Calculated properties

gas-phase reaction SiH3Cl + NH3 → SiH3(NH2) + HCl | transition-state theory on PBE0-D3(BJ) (remark: not checked against measurements; the barrier from the reactants' complex may be much higher) | lg(k′/s⁻¹) at 200 °C and 100 Pa coreactant partial pressure, pseudo-first-order -2.8 | lg(k′/s⁻¹) at 300 °C and 100 Pa coreactant partial pressure, pseudo-first-order -1.8 | lg(k′/s⁻¹) at 400 °C and 100 Pa coreactant partial pressure, pseudo-first-order -1.1
gas-phase reaction SiH2Cl2 + HF → SiH2FCl + HCl | transition-state theory on PBE0-D3(BJ) (remark: not checked against measurements; the barrier from the reactants' complex may be much higher) | lg(k′/s⁻¹) at 200 °C and 100 Pa coreactant partial pressure, pseudo-first-order -7.7 | lg(k′/s⁻¹) at 300 °C and 100 Pa coreactant partial pressure, pseudo-first-order -5.8 | lg(k′/s⁻¹) at 400 °C and 100 Pa coreactant partial pressure, pseudo-first-order -4.4